Simulation summary

ScIrAl2, (001) film, about 14 Å thick (on the ordered crystal's own axes), with Si for the outermost Al / DFT (PBEsol) / workfunction: 4.58 eV
BaPd<sub>2</sub>Al<sub>5</sub>(010) in Immm, 18.3 Å slab / DFT (PBEsol) / workfunction: 3.64 eV
W2SeTe3, V substituting for W (next to 2 Se and 4 Te) in a sheet, 1 in 12 / DFT (PBEsol) (remark: doubtful) / workfunction: 5.01 eV
MoCoNi2 in I4/mmm, (100) surface, 7.0 Å film / DFT (PBEsol) / workfunction: 4.88 eV
W<sub>4</sub>Pt<sub>5</sub>Cu(110) in P4/mmm, 7.7 Å slab / DFT (PBEsol) / workfunction: 4.95 eV
NbRh(010) in P2<sub>1</sub>/m, 9.1 Å slab / hybrid DFT (HSE06) / workfunction: 4.47 eV
Ti4FeNi, (110) film, about 8 Å thick / DFT (PBEsol) / workfunction: 4.13 eV
AuSnAs(11-20) in P3m1, 7.8 Å slab / optB88-vdW / workfunction: 4.78 eV